Calculated properties

* monoclinic zirconium oxide in P21/c, no. 14, Y_Zr–H_i center, ground-state configuration in each charge state: r²SCAN (remark: the pair may not be bound; not checked against measurements) ε(0/2-) − Ev 3.45 eV, pressure coefficient of the energy separation from the VBM up to the (0/-2) level 29 meV/GPa, pressure coefficient of the (0/-2) transition level relative to the conduction band, as depth below the CBM -28 meV/GPa
* stibnite (antimony(III) sulfide), Ar_i center: r2SCAN+rVV10 with HSE06 band edges (remark: the carriers may be the host's own; a lower state may be missing; the guest may have taken a host atom's site; a charge may not be stable) ε(2+/0) − Ev 0.72 eV, Ec − ε(2+/0) 1.11 eV
* gallium(III) arsenide (GaAs), Ga_As center, total magnetic moment 1 μB for q = -1 and 0 μB for q = -2: DD-r2SCAN ε(1-/2-) − Ev 0.75 eV, Ec − ε(1-/2-) 0.60 eV
* β-trisilicon tetranitride, C_Si center: r2SCAN with HSE06 band edges + a polaron self-interaction correction (remark: the host's gap may be too narrow) ε(1+/0) − Ev 0.80 eV
* rhombohedral barium titanium oxide in R3m, no. 160, Pt_Ba center: HSE06 (remark: spin-orbit coupling matters here, and is left out; less sure for a partly filled d or f shell; a charge may not be stable; an unsure finite-size correction; the carriers may be the host's own; the host's gap is unsure) ε(6+/5+) − Ev 0.25 eV, Ec − ε(6+/5+) 3.91 eV
* monoclinic HfO2 in P21/c, Mg on Hf's site next to a vacancy of O, on the O site with 4 Hf neighbours at a mean 2.20 Å, net spin 1 μB at charge -1 and 0 μB at charge -2, in a metastable form at charge -1: DD-r2SCAN ε(1-/2-) − Ev 4.83 eV, Ec − ε(1-/2-) 1.75 eV
* P-for-Cl substitution in a freestanding monolayer of BiOCl: r2SCAN+rVV10 (remark: the same atoms are lower as another defect; one charge is never the lowest in HSE06 (negative U); such values missed their lab check) ε(0/1-) − Ev 1.56 eV, Ec − ε(0/1-) 1.63 eV, (0/-1) charge transition level relative to the vacuum level -6.15 eV
* zinc(II) oxide (ZnO), Re_Zn center, total magnetic moment 2 μB for q = +3 and 3 μB for q = +2: HSE06 ε(3+/2+) − Ev 2.04 eV, Ec − ε(3+/2+) 0.50 eV
* tetragonal rutile stannic oxide, Mo_Sn center, total magnetic moment 1 μB for q = +1 and 2 μB for q = 0: HSE06 ε(1+/0) − Ev 2.67 eV, Ec − ε(1+/0) 0.19 eV
* tetragonal strontium titanium oxide in I4/mcm, no. 140, Os_Ti center, total magnetic moment 1 μB for q = +3 and 2 μB for q = +2: HSE06 (remark: depends on the cell's size; may include a distortion of the host itself) ε(3+/2+) − Ev 1.06 eV, Ec − ε(3+/2+) 2.29 eV
* alpha-quartz GeO2 in P3121, Ce on Ge's site: HSE06 (remark: less sure for a partly filled d or f shell; a charge may not be stable; the carriers may be the host's own; the host's gap may be too narrow; not checked against measurements) ε(2+/1+) − Ev 0.87 eV, Ec − ε(2+/1+) 4.71 eV
* sapphire (aluminium oxide), Ca_Al–V_O center, ground-state configuration in each charge state: HSE06 (remark: not checked against measurements) ε(1+/0) − Ev 4.02 eV, pressure coefficient of the energy separation from the VBM up to the (+1/0) level -4 meV/GPa, pressure coefficient of the (+1/0) transition level relative to the conduction band, as depth below the CBM 56 meV/GPa
* O interstitial in amorphous Ga-Zn-O (Ga:Zn = 1:1), where the defect of charge 0 is a peroxide species, first O coordinated to Ga at 1.93 Å and Zn at 2.02 Å, second to Zn at 1.96 and 1.96 Å: HSE06 (remark: a learned potential made the glass; not checked against measurements, and a related check on crystals missed; one site in one model; may include the glass's own relaxation) ε(0/2-) − Ev 1.71 eV
* gallium(III) nitride (GaN), Mn_Ga–S_N center, ground-state configuration in each charge state: HSE06 (remark: its two charges lie on unlike sites or axes; not checked against measurements) ε(1+/0) − Ev 1.24 eV, pressure coefficient of the energy separation from the VBM up to the (+1/0) level 12 meV/GPa, pressure coefficient of the (+1/0) transition level relative to the conduction band, as depth below the CBM 26 meV/GPa
* zircon-type ZrSiO4, In_Si center: HSE06 (remark: a charge may not be stable; the carriers may be the host's own; the host's gap may be too narrow; not checked against measurements) ε(3+/2+) − Ev 0.29 eV, Ec − ε(3+/2+) 6.17 eV
* cubic InAl3As4 in P-43m, no. 215, B_i center, ordered phase of the alloy: HSE06 (remark: a lower state may be missing; this method missed its lab check) ε(1+/1-) − Ev 1.44 eV, Ec − ε(1+/1-) 0.72 eV
* α-quartz SiO2 in P3221, S on O's site next to interstitial Li, net spin 0 μB at charge +1 and 1 μB at charge 0: HISS (remark: one charge is never the lowest (negative U); the pair isn't bound at some charges; this method missed its lab check) ε(1+/0) − Ev 7.65 eV, Ec − ε(1+/0) 1.32 eV
* cubic scandium(III) oxide in Ia-3, no. 206, Pb_Sc center, 8a site, CN = 6 (O), d_avg = 2.12 Å: HSE06 (remark: spin-orbit coupling matters here, and is left out; the host's gap may be too narrow; this method missed its lab check) ε(1+/1-) − Ev 2.96 eV, Ec − ε(1+/1-) 2.76 eV
* 4H-SiC in P63mc, P on Si's site next to vanadium (V, which isn't a vacancy) on Si's site, in its lowest form at each charge: r²SCAN (remark: the pair may not be bound; not checked against measurements) ε(2+/1+) − Ev 0.46 eV, pressure coefficient of the energy separation from the VBM up to the (+2/+1) level 8 meV/GPa, pressure coefficient of the (+2/+1) transition level relative to the conduction band, as depth below the CBM -6 meV/GPa
* an adatom of Ga on free-standing monolayer 2H-MoS2: r2SCAN+rVV10 (remark: depends on the cell's size; a carrier spreads over the cell; such values missed their lab check) ε(1+/0) − Ev 1.34 eV, Ec − ε(1+/0) 0.42 eV, (+1/0) charge transition level relative to the vacuum level -4.82 eV
* hafnium zirconate (HfZrO4) in Cmmm, no. 65, Be_Zr center: DD-RSH-CAM ε(3+/2+) − Ev 1.64 eV, Ec − ε(3+/2+) 4.88 eV, ε(2+/2-) − Ev 2.01 eV, Ec − ε(2+/2-) 4.51 eV
* cubic InAl3P4 in P-43m, no. 215, Pt_In center, ordered phase of the alloy: DD-RSH-CAM (remark: spin-orbit coupling matters here, and is left out; less sure for a partly filled d or f shell) ε(1+/0) − Ev 0.65 eV, Ec − ε(1+/0) 1.90 eV, ε(0/1-) − Ev 1.40 eV, Ec − ε(0/1-) 1.15 eV, ε(1-/2-) − Ev 1.97 eV, Ec − ε(1-/2-) 0.58 eV
* indium(III) phosphide (InP), Rh_In center, ground-state configuration in each charge state: r²SCAN (remark: the spin is unsure) ε(1+/0) − Ev 0.39 eV, pressure coefficient of the energy separation from the VBM up to the (+1/0) level -4 meV/GPa, pressure coefficient of the (+1/0) transition level relative to the conduction band, as depth below the CBM 90 meV/GPa
* 1T-hafnium disulphide in P-3m1, no. 164, Pb_Hf center: G₀W₀@r2SCAN + r2SCAN+rVV10 relaxation energies (remark: spin-orbit coupling matters here, and is left out; a lower state may be missing; a charge may not be stable; not converged with the cell's size; not checked against measurements) ε(0/1-) − Ev 0.85 eV